{"formula": "VIr3", "sg": "Pm-3m", "case": "(111) surface, 11.0 Å film", "xc": "PBE", "remark": "doubtful: it includes the strain energy of another functional's geometry", "E_surf [J/m^2]": 2.79}
{"formula": "MgCuO3", "sg": "R-3", "case": "(0001) face, 9.1 Å film", "xc": "r2SCAN", "E_surf [J/m^2]": 0.81}
{"formula": "GaB2As3", "sg": "P3m1", "xc": "PBEsol", "electronic density of states near the Fermi level (within about 0.4 eV) [states/eV per atom]": 0.115}
{"formula": "CaCuF4", "sg": "I4/mcm", "xc": "PBE", "remark": "doubtful", "calculated highest occupied to lowest unoccupied eigenvalue gap [eV]": 1.150}
{"formula": "Cu6As2P3Br3", "sg": "R3", "case": "Pb_As center (site 1 of 2), 1 in 4", "xc": "PBE", "substitutional energy [eV]": -0.08}
{"formula": "AsPS3", "sg": "P21/c", "case": "isolated sheet, 4 layers", "xc": "PBE+D3(BJ)", "electron affinity [eV]": 3.93}
{"formula": "YTi2Ga4", "sg": "I4/mmm", "case": "Al_Ga center, 1 in 16", "xc": "LDA", "electronic density of states near the Fermi level (within about 0.4 eV) [states/eV per atom]": 0.783}
{"formula": "AlSb", "sg": "F-43m", "case": "(110) surface, 19.8 Å film", "expt.": "ionisation energy 5.22 eV (single crystal, (110) face, 2e+17 carriers per cm³, 300 K, p-type, photoemission threshold)", "xc": "LDA", "E_vac − E_VBM [eV]": 5.03}
{"formula": "HfTi2", "sg": "C2/m", "case": "(100) face, 4.8 Å film", "xc": "BLYP", "electronic density of states near the Fermi level (within about 0.2 eV) [states/eV per atom]": 1.572}
{"formula": "Mo4Se3S5", "sg": "Cm", "case": "neutral Mo vacancy (site 1 of 4), 24-atom cell, from the pure elements", "xc": "PET-OMAD-S+D3(BJ) (machine-learned potential)", "defect formation enthalpy ΔHf [eV]": 5.61}
{"formula": "TaAsP", "case": "(100) film, about 12 Å thick (on the ordered crystal's own axes), with Sb for the outermost As", "xc": "RPBE", "WF [eV]": 4.64}
{"formula": "stannous oxide (SnO)", "sg": "Pnma", "case": "isolated sheet, 4 layers", "xc": "rVV10", "cleavage energy Ecl [J/m^2]": 0.40}